Simulation summary

compound, system, method, result
[YF₃(H₂O)₄](aq), "capped octahedral, singlet", B3LYP-D4/C-PCM with 12 explicit outer waters, average Y–F bond length 2.188 Å; average Y–O distance to the coordinated water molecules 2.432 Å; number of H-bonds donated to outer-shell waters 8; number of H-bonds accepted by the solute from the outer waters 6
aqueous species YF₄(OH)(H₂O)²⁻, singlet with an octahedral ligand arrangement, B3LYP-D4/C-PCM with 12 explicit outer waters, average Y–F bond length 2.202 Å; average yttrium–hydroxide bond distance 2.253 Å; average Y–O distance to the coordinated water molecules 2.434 Å; number of H-bonds donated to outer-shell waters 3; number of H-bonds accepted by the solute from the outer waters 11